Crystal & Case & Theory & Remark & ΔEr for forming the adsorbed products from the non-interacting reactants [eV] \\
\hline
bare Mo(110) & reaction MoCl5 → MoCl4* + Cl* at a full inhibitor layer of pyrrole (bound by pyrrole → C4H4N* + ½ H2; 4.6 per nm²), 1.54 nm² cell & optB88-vdW//r2SCAN+rVV10 & not checked against measurements; the inhibitors move aside, over an unknown barrier & -1.93 \\